| compound | space group | system | method | remark | net magnetization [μ_B/atom] |
|---|---|---|---|---|---|
| YFeO3 | P6_3/mmc | +4.5% biaxial strain in the (0001) plane | hybrid DFT (HSE06) | not the ground state | 1.00 |
| W2V2Se3Te5 | P3m1 | - | BLYP | - | 0.14 |